First-principles data

Formula  Case  Method  Remark  Spin-up minus spin-down electron count in the atom's Voronoi cell [electrons]
silicon (Si)  substitutional Se dopant paired with interstitial Ni, charge +1, spin 1/2, about Cs symmetry, nucleus: Si with 4 Si at 2.35 to 2.36 Å, 9.17 Å from the atom with the most spin  r2SCAN on HSE06 geometries  probably depends on the cell's size  0.011